DFT results

formula	space group	functional	calculated smallest direct gap [eV]
AgCuHgSiS4	I-4	HISS	2.134